Simulation summary

gas-phase protonolysis TS for RhClF5 + HCl → RhCl2F4 + HF, spin quartet | ωB97X-D3(BJ) | imaginary frequency magnitude 156 cm^-1 | d(Cl–Cl) of the additional bond between the reactants 2.51 Å | Mayer bond order of the additional Cl–Cl bond between the two reactants 0.44 | Hirshfeld group charge Q of the atoms originating from the first reactant -0.09 e | excess of spin-up over spin-down electrons on the first reactant's atoms 2.39